{"formula": "RhNiCuAl", "sg": "Pmmm", "xc": "WC", "remark": "doubtful: it includes the strain energy of another functional's geometry", "energy of formation [eV/atom]": -0.45}
{"formula": "MgZn2O3", "sg": "P3m1", "xc": "DFT (PBEsol)", "energy of formation [eV/atom]": -1.89}
{"formula": "PbGaBO4", "sg": "Pnma", "xc": "MACE-MPA-0 (machine-learned potential)", "energy of formation [eV/atom]": -2.07}
{"formula": "B6PBi3Sb2", "sg": "P3m1", "xc": "DFT (PBEsol)", "energy of formation [eV/atom]": 0.56}